Calculated properties

Calculations on the aqueous species Ru(C2O4)2(H2O)2²⁻ (octahedral, singlet, ligand bound by 4 carboxyl O; ligand, in any protonation state: oxalate) with ωB97M-V/SMD//B3LYP-D4 with no outer waters yield an intrinsic atomic orbital charge on Ru of 0.85 e, a mean intrinsic atomic orbital charge per oxalate ligand of -1.57 e, a mean intrinsic atomic orbital charge per water ligand of 0.15 e and an intrinsic atomic orbital charge on the most positive H of 0.431 e.